DFT results

V6CoNi (space group Pm-3) by r2SCAN meta-GGA → unscreened intraband plasma energy 2.67 eV, energy of the lowest plasmon mode 11.70 eV, Q_LSP (−ε′/ε″) at 633 nm 0.35, solar absorptance αs (opaque) 31 %, visible light transmission (VLT) through a 10 nm film 12 %, ⟨ε2^inter⟩ (800–2500 nm) 72